Simulation summary

[LAK] trigonal Ga₃AlN₃P [P3m1, no. 156], neutral Al-site vacancy (V(Al)), simulation box of 32 atoms: density of states within about 0.4 eV of the Fermi level = 0.081 states/eV per atom
[LDA] monoclinic HfZr₂TiN₄ [P2/m, no. 10], substitutional W impurity at the Zr site (W(Zr)) (site 2 of 2), with 12.5% tungsten, at +1.2% equibiaxial strain parallel to the (001) plane ({0001} in the hexagonal setting): density of states within about 0.4 eV of the Fermi level = 0.376 states/eV per atom
[PBE] tetragonal HfTiGa₄ [I4̄m2, no. 119], neutral Ga-on-Ti antisite defect (Ga(Ti)), simulation box of 24 atoms: density of states within about 0.4 eV of the Fermi level = 0.411 states/eV per atom
[PBE] trigonal TaInS₂ [P3m1, no. 156], substitutional Br impurity at the S site (Br(S)), 1-in-18 replacement: density of states within about 0.4 eV of the Fermi level = 0.331 states/eV per atom
[PBE] orthorhombic Ti₃Co₂NiSi₃ [Amm2, no. 38], substitutional Mg impurity at the Ti site (Mg(Ti)) (15-fold site), 1-in-12 replacement: density of states within about 0.4 eV of the Fermi level = 0.736 states/eV per atom
[PBEsol] rhombohedral Ni₄GeSi₃ [R3, no. 146], substitutional Fe impurity at the Ni site (Fe(Ni)) (next to 1 Ge, 6 Ni and 6 Si), 25% Fe doping: density of states within about 0.4 eV of the Fermi level = 0.378 states/eV per atom
[PBEsol] Zr2Ti3 [Cm], neutral Ti vacancy (site 4 of 6), 30-atom cell: density of states within about 0.4 eV of the Fermi level = 1.323 states/eV per atom
[LDA] hexagonal VN [P6₃/mmc, no. 194]: density of states within about 0.4 eV of the Fermi level = 0.441 states/eV per atom
[PBE] Co2HfSi2 [I4/mmm], neutral Si vacancy, under -1.5% of biaxial strain in the (001) plane (on the ordered crystal's own axes), 25-atom cell: density of states within about 0.4 eV of the Fermi level = 0.708 states/eV per atom
[PBEsol] trigonal TaNbW₂C₄ [P3m1, no. 156], neutral C-site vacancy (V(C)) (next to 3 Nb and 3 W), simulation box of 32 atoms: density of states within about 0.4 eV of the Fermi level = 0.347 states/eV per atom
[r²SCAN] orthorhombic Hf₃AlC [Cmcm, no. 63]: density of states within about 0.4 eV of the Fermi level = 0.490 states/eV per atom, highest zone-centre vibration of the computed cell = 586.4 cm⁻¹
[WC] monoclinic AgCu₂Al₃ [P2/m, no. 10]: density of states within about 0.4 eV of the Fermi level = 0.315 states/eV per atom
[PBEsol] tetragonal LaCo₂C₂ [I4/mmm, no. 139]: density of states within about 0.4 eV of the Fermi level = 0.508 states/eV per atom
[r²SCAN] tetragonal BaPbNb₂O₆ [P4/mmm, no. 123]: density of states within about 0.4 eV of the Fermi level = 0.301 states/eV per atom
[SCAN] rhombohedral TiInO₃ [R3c, no. 161]: density of states within about 0.4 eV of the Fermi level = 0.417 states/eV per atom
[PW91] rhombohedral WSn₃S₈ [R3̄m, no. 166], neutral S interstitial (Sᵢ), simulation box of 24 atoms: density of states within about 0.4 eV of the Fermi level = 0.295 states/eV per atom
[GFN1-xTB (tight binding)] hexagonal NbWMo₂Se₈ [P6̄m2, no. 187], substitutional Bi impurity at the Se site (Bi(Se)) (site 4 of 4), 1-in-24 replacement (remark: doubtful: it relaxed to a cell whose proportions differ from the given one's by over 8%): density of states within about 0.4 eV of the Fermi level = 0.405 states/eV per atom
[PBE] monoclinic Pt₃PdGeSi₃ [Pm, no. 6], substitutional Al impurity at the Si site (Al(Si)) (next to 2 Pd, 4 Pt and 2 Si), 8.33% Al doping: density of states within about 0.4 eV of the Fermi level = 0.261 states/eV per atom
[r²SCAN] hexagonal VMoN₂ [P6₃/mmc, no. 194], neutral N-site vacancy (v(N)), simulation box of 32 atoms: density of states within about 0.4 eV of the Fermi level = 0.469 states/eV per atom
[r2SCAN+SOC] tetragonal TaW₃Si₈ [P4/mmm, no. 123], substitutional Mo impurity at the W site (Mo(W)) (site 2 of 2), 1-in-6 replacement: density of states within about 0.4 eV of the Fermi level = 0.213 states/eV per atom
[PBE] monoclinic SnGe [P2₁/m, no. 11], neutral Ge-site vacancy (V(Ge)) (next to 1 Ge and 3 Sn), simulation box of 24 atoms: density of states within about 0.4 eV of the Fermi level = 0.321 states/eV per atom
[PBE+D3] rhombohedral CSi₃ [R3m, no. 160], substitutional P impurity at the Si site (P(Si)) (next to 3 C), 1-in-21 replacement (remark: doubtful): density of states within about 0.4 eV of the Fermi level = 0.155 states/eV per atom
[PBE] TaMoS2Te2 [P-6m2]: density of states within about 0.4 eV of the Fermi level = 0.530 states/eV per atom
[PBE] tetragonal CSi₇ [P4̄m2, no. 115]: density of states within about 0.4 eV of the Fermi level = 0.069 states/eV per atom